Simulation summary

ZrC (Fm-3m), Ta on Zr's site, rich limits set by the pure elements or spontaneous vacancies, ignoring other compounds by PBEsol on r²SCAN geometries (remark: not checked against measurements) → solution energy of Ta under Zr-rich conditions, relative to bulk Ta -0.76 eV, solution energy of Ta under C-rich conditions, relative to bulk Ta -1.73 eV
zincblende SiC, Ag_Si defect, net spin 3 μB at charge 0 and 2 μB at charge -1 by hybrid DFT (HSE06) (remark: the spin is unsure) → mass-weighted atomic displacement between the relaxed 0 and -1 charge states 0.71 amu^½ Å, largest atom displacement on changing charge state, 0/-1 0.04 angstrom
the aqueous cleavage of the Si-O bond of Si(CH3)(OH)2-OSiH3 (a cluster model of a low-k organosilicate) by acetic acid, 3 further explicit waters, etchant at 1 mol/L, associative path by LC-ωPBE-D3(BJ)/SMD//B3LYP-D4 (remark: this method missed its lab check) → ΔG‡(25 °C, largest rise from reactants or any earlier minimum) 86.0 kJ mol⁻¹, log10 of the pseudo-first-order Eyring rate constant per bond in s⁻¹ at 25 °C and 1 mol/L etchant -2.3
Ge-I, B_Ge-Sb_Ge, at the measured lattice, charge 0, C3v symmetry by RPBE → average B–Ge bond length (3 bonds of the defect B, 64-site supercell, single k-point) 2.127 angstrom
low-density non-crystalline InGaZnO4 (mass density 4.75 g/cm³), Zn atom (neighbours O at 1.93, 2.01 and 2.08 Å; H at 1.58 Å; nearest metal Zn at 3.07 Å; 1.58 Å from the defect) at two interstitial H from a split H2 (charge 0; as one H on metal and a hydroxyl; the metals nearest to either H are Zn at 1.6 Å, Ga at 2.5 Å, Zn at 2.5 Å, Ga at 3.2 Å and In at 3.7 Å) by DFT (r2SCAN) (remark: such values missed their lab check; a learned potential made the glass; the sign means little, as η is near 1) → ⁶⁷Zn NMR quadrupolar coupling parameter C_Q 24.5 MHz, quadrupolar asymmetry parameter ηQ 0.90
a-GaZnO (Ga:Zn = 1:5), Zn atom (bonded to 4 O; 3.04 Å from the defect) at interstitial H (charge -1; as a hydroxyl; nearest metals Ga at 2.4 Å, Zn at 2.4 Å, Zn at 2.8 Å, Zn at 3.0 Å and Zn at 3.1 Å) by DFT (r2SCAN) (remark: such values missed their lab check; a learned potential made the glass; metals trap two of the electrons, and in HSE06 such forms are almost never as stable as charge +1; includes a lasting rearrangement of the glass) → ⁶⁷Zn NMR quadrupolar coupling parameter C_Q 20.4 MHz, quadrupolar asymmetry parameter ηQ 0.33
corundum (Al2O3), Ca_Al-Cl_O, charge +2, spin 1, about C1 symmetry, nucleus: O with 4 Al at 1.87 to 2.24 Å and 1 O at 2.11 Å, with the most spin by DD-PBE0 on HSE06 geometries → ¹⁷O A_iso -33.2 MHz, anisotropic ¹⁷O hyperfine coupling constant b (A∥ = a + 2b) -48.2 MHz, nuclear quadrupole coupling constant of ¹⁷O -10.1 MHz, Voronoi spin population of the atom 0.588 electrons
Mo (Im-3m, #229), ordered alloy with Pt substituting for 1 of 16 Mo atoms, neutral Mo15Pt cell of symmetry Pm-3m, in tension along [100], other stresses relaxed by RPBE → σ_true (tension, ε = 12.5%) 18.8 GPa, σ_true (tension, ε = 15%) 17.5 GPa
the aqueous cleavage of the In-O bond of In(OH)2(H2O)-OSn(OH)3 (a cluster model of an oxide of In, Ga, Zn or Sn, such as IGZO or ITO) by HF with H3O⁺, 3 further explicit waters, etchant at 1 mol/L, its parts already together, a path on which the metal first binds the new group by PBE0-D3(BJ)/SMD//B3LYP-D4 (remark: this method missed its lab check; the change with temperature is unreliable; the metal has fewer neighbors than in many solids, so may react far more easily than its film; the metal may hold too few waters; ωB97M-V's barriers on metals are below measured ones; forms with a further bridge, which can be much lower, were left out) → decadic logarithm of the Eyring–Polanyi rate per bond in s⁻¹ at 80 °C with the pre-formed etchant complex at 1 mol dm⁻³ 5.5
polar orthorhombic (Pca21) Hf0.5Zr0.5O2 with Y on 12.5% of the cation sites and compensating vacancies on 3.12% of the O sites, (001) film at -2% biaxial strain, one quasi-random Hf14Zr14Y4O62 cell, uniform polarization reversal with oxygen crossing the cation planes, through Pbcm by r²SCAN+rVV10 (remark: not checked against measurements) → ferroelectric switching barrier 149.7 meV per formula unit, ΔE(reversed − initial), same dopant site occupancy 23.4 meV per formula unit, ferroelectric polarization Ps along c, half of the total reversal 2P_s 74.0 μC/cm2
HfS2 in space group P-3m1 doped to 6.2×10²⁰ cm⁻³ with Nb on the Hf sublattice (4.17% of sites), bulk layered crystal, periodic array of neutral dopants, at the undoped r2SCAN+rVV10 lattice, site symmetry 2/m, no spin-orbit coupling by r²SCAN on r²SCAN+rVV10 geometries (remark: not checked against measurements; another form is close in energy, and other methods may prefer it) → doping-induced valence band edge shift (aligned at the host cores) -0.006 eV, Bloch spectral weight of the VB edge 100 %, atom-projected weight of Nb at the valence band edge EV 0.1 %, Ev(minority spin) − Ev(majority spin) 0.003 eV, doping-induced conduction band edge shift (aligned at the host cores) -0.114 eV, CBM spectral weight 52 %
amorphous SiO2 with 4.1 F per nm², etch step (*O)SiF3 + HF(g) + NH3(g) → *OH + NH3(g) + SiF4(g) (HF breaking the last Si-O back bond, with NH3 as the proton's relay; once the site has reacted with 2 HF), at the Si that starts bonded to F at 1.56, F at 1.57, F at 1.57 and O at 1.60 Å, whose 1.60 Å bond breaks, 1.45 nm² cell by r²SCAN+rVV10 (remark: one patch of a glass that a learned potential made; one site of one small amorphous model; the saddle covers only a later part of the step; the surface is metastable, as it has a lower form) → Δμz per cell (TS − initial surface, z pointing out of the surface) 0.60 e Å
amorphous SiO_x (x = 1.75) in a supercell of composition Si40O70, one triplet O2 molecule, at one cell's bottleneck, in a ring of 7 Si and 7 O atoms, centred 1.9 Å from the nearest atom of the undisturbed glass, closest contact O to O 2.48 Å, at the transition state by r²SCAN+rVV10 (remark: the glass is a bond-switching model; the search can miss sites where the gas takes an electron or reacts) → net molecular charge (Bader) -0.04 e, molecular spin population as a fraction of that of the isolated molecule 0.98, molecular bond length d 1.225 angstrom, greatest distance moved by any atom of the glass 0.89 angstrom, deformation energy of the glass 0.54 eV
reaction Ni(tmeda)Cl2* → Ni(tmeda)Cl* + Cl* on Ni/Si-terminated NiSi(111) precovered with 2.6 N(CH3)2 per nm², 1.54 nm² cell, tmeda: tetramethylethylenediamine by harmonic transition-state theory on RPBE//rev-vdW-DF2 (remark: an adsorbed state may be short-lived; the barrier may be too high, as the path starts above the reactants' lowest state; may be too fast, as any rise to the separated fragments isn't counted; may be bound too weakly, as this method favours another spin; the reactant is unbound in this method, so this means little) → log10 kf(200 °C) in s⁻¹ -5.6, log10 kf(300 °C) in s⁻¹ -2.5, log10 kf(400 °C) in s⁻¹ -0.2
bare β-Si3N4(0001), band of the C-C stretch of CH3 bonded to C (mixed with the rock of CH3 bonded to C; the highest in wavenumber of 3 such; 4 modes per cell) at the reacting site after the step Hf(NEtMe)4 → Hf(NEtMe)3* + NEtMe*, 1.5 nm² cell by r²SCAN+rVV10 (remark: such values missed their lab check in r2SCAN+rVV10; the product may have lower forms) → intensity-weighted average harmonic wavenumber 1065 cm⁻¹
O_i in a-In-Ga-Zn-O (In:Ga:Zn = 2:1:2), at a site where it rests at charge 0 as a peroxide ion, with O bonded to Ga at 1.97 Å, In at 2.24 Å, and O bonded to Zn at 1.98 Å, Zn at 2.00 Å, Zn at 2.43 Å, Fermi level at the conduction band minimum, against ½O2 by DD-PBE0 (remark: a learned potential made the glass; not checked against measurements, and a related check on crystals missed; one site in one model; includes a lasting rearrangement of the glass) → E^f (q = 0) 0.79 eV